## Sr3MnN3 in P63/m, (0001) surface, 5.2 Å film
hybrid DFT (HSE06) results
largest spin moment on one atom: 0.893 μB

## MnVNbSe$_{4}$ in P1
DFT (r2SCAN) results
largest spin moment on one atom: 4.310 μB